First-principles data

Crystal	Symmetry	Theory	Remark	Heat of formation [eV atom⁻¹]
ZrNbN	No. 129	PET-OMat-S (machine-learned potential)	-	-1.17
SrPb2Te3	No. 71	LDA	-	-0.81
MoZr5N5	C2/m	MS-B86bl	doubtful: it includes the strain energy of another functional's geometry	-1.22
Tl3TeO3F3	No. 146	r2SCAN	-	-1.53
CaMg2Hg3O6	No. 12	MACE-MPA-0 (machine-learned potential)	-	-1.71
AgCuHgSiSe4	No. 82	HSE06	-	-0.39
CrTe5	No. 63	r2SCAN	doubtful: it includes the strain energy of another functional's geometry	-0.02
CsNbCl3	No. 194	MACE-MPA-0 (machine-learned potential)	doubtful: it relaxed to a cell whose proportions differ from the given one's by over 8%	-1.43
W2Ni	No. 140	mBEEF	doubtful: it includes the strain energy of another functional's geometry	0.12
NaLiInSbS4	No. 10	HSE06	-	-0.81
RaAgSF	No. 129	r2SCAN	-	-2.21
RbTaBr6	R-3m	HSE06	-	-1.33
La5As4Sb	No. 71	PBEsol	-	-1.47
ZnHg3S2Se2	No. 42	HSE06	-	-0.41
Sn3Ge2Si	No. 156	LDA	doubtful: it includes the strain energy of another functional's geometry	0.11
Pb2Cd3SeTe4	No. 8	PBEsol	-	-0.28
MgLuPd4In2	No. 166	MACE-MPA-0 (machine-learned potential)	-	-0.76
Fe6CoPt2Ni	No. 99	r2SCAN	-	-0.18
Mo4ZrSTe9	No. 8	r²SCAN+rVV10	-	-0.45
Al3Ga3Sb4As2	No. 156	r2SCAN	-	-0.31
RuPd3	No. 221	LAK	-	0.25
Ca3In2Ge4	No. 12	PBEsol	-	-0.46
TaCrGe	No. 189	PBEsol	-	-0.28
BeZn3Cd6S2Te8	No. 1	HSE06	-	-0.61
C12H10Se2	No. 14	rVV10	-	0.13
FeIr2Al4	No. 131	PBEsol	-	-0.64
Sn2Cd3Se4Te	No. 44	MACE-MPA-0 (machine-learned potential)	-	-0.41
C12H10CuN12	No. 2	HSE06+D3(BJ)	doubtful: it includes the strain energy of another functional's geometry	0.07
HfSnPtS6	No. 156	rev-vdW-DF2	-	-0.90
MgLi2SiSe4	No. 121	PET-OMAD-S (machine-learned potential)	-	-0.96
Sr2Lu2O5	No. 123	MS2	doubtful: it includes the strain energy of another functional's geometry	-3.18
Ti5Rh4Pt	No. 123	BLYP	doubtful: it includes the strain energy of another functional's geometry	-0.77